* initially bare tetragonal SrTiO3(001), SrO-ended, after replacing 9.9 O per nm² by S, reaction O(surface) + 1/2 S2(g) → S(surface) + 1/2 O2(g), 1.21 nm² cell: RPBE//r²SCAN+rVV10 (remark: not checked against measurements; the slab may be too thin; this coverage is unstable against its neighbours, or a lower structure was missed) mean reaction energy (from zero up to this coverage) 1.73 eV
* Ge(100)-(2×1), with one Cl on each dimer atom, after replacing 3.1 Cl per nm² by F, reaction Cl(surface) + HF(g) → F(surface) + HCl(g), 1.28 nm² cell: r²SCAN+rVV10 (remark: this method missed its lab check on metals) mean reaction energy (from zero up to this coverage) 0.34 eV, mean reaction energy (from 1.6 per nm² up to this coverage) 0.34 eV
* F-covered Pd(111) at a coverage of 22.9 F atoms/nm², starting from the clean surface, reaction HF(g) → F(surface) + 1/2 H2(g), 0.79 nm² surface cell: rev-vdW-DF2//r²SCAN+rVV10 (remark: r2SCAN+rVV10 missed its lab check; a rebuilt layer, which a real surface needn't reach; r2SCAN+rVV10's magnetism here may be an artefact) mean reaction energy (from zero up to this coverage) 0.85 eV
* N-covered Al(100) at a coverage of 3.1 N atoms/nm², starting from the clean surface, reaction NH3(g) → N(surface) + 3/2 H2(g), 1.27 nm² surface cell: r²SCAN+rVV10 (remark: this method missed its lab check; a rebuilt layer, which a real surface needn't reach) mean reaction energy (from zero up to this coverage) -0.72 eV
* AlN(10-10) with 6.5 × 10¹⁴ OH cm⁻² replaced by Br, starting from one OH per top Al and one H per top N, reaction OH(surface) + HBr(g) → Br(surface) + H2O(g), 0.93 nm² surface cell: rev-vdW-DF2//r²SCAN+rVV10 (remark: not checked against measurements; the starting surface has a lower form) mean reaction energy (from zero up to this coverage) 0.17 eV, mean reaction energy (from 4.3 per nm² up to this coverage) 0.47 eV
* O-covered Au(111) at a coverage of 10.3 O atoms/nm², starting from the clean surface, reaction H2O(g) → O(surface) + H2(g), 0.87 nm² surface cell: r²SCAN+rVV10 (remark: this method missed its lab check; a rebuilt layer, which a real surface needn't reach) mean reaction energy (from zero up to this coverage) 2.31 eV
* diamond(100)-(2×1), with one H on each dimer atom, after adsorbing 2.0 HF per nm², reaction HF(g) → HF(surface, split or whole), 1.01 nm² cell: r²SCAN+rVV10 (remark: this method missed its lab check on metals; a rebuilt layer, which a real surface needn't reach) mean reaction energy (from zero up to this coverage) 0.29 eV, mean reaction energy (from 1.0 per nm² up to this coverage) -0.40 eV
* Br-covered Mo(211) at a coverage of 4.1 Br atoms/nm², starting from the clean surface, reaction 1/2 Br2(g) → Br(surface), 0.97 nm² surface cell: RPBE//r²SCAN+rVV10 (remark: r2SCAN+rVV10 missed its lab check; r2SCAN+rVV10's magnetism here may be an artefact) mean reaction energy (from zero up to this coverage) -2.69 eV, mean reaction energy (from 2.1 per nm² up to this coverage) -2.68 eV